Calculated properties

Within PBE, ZrWO5 (I4mm) is found to have a crystal density of 4.227 g/cm^3, a mean distance to the closest neighbouring atom of 1.884 angstrom, a lattice constant a of 5.345 angstrom, a length of lattice vector c of 9.762 angstrom and a mean distance between the zirconium site and the 5 closest atoms of 2.037 angstrom.

C3 Ge1 Sn4 (P4̄m2) was studied in r2SCAN, where its crystal density equals 6.446 g/cm^3, its mean distance to the closest neighbouring atom equals 2.270 angstrom, its lattice constant a equals 3.752 angstrom, its length of lattice vector c equals 10.68 angstrom and its avg. 1NN shell distance (Sn site) equals 2.233 angstrom.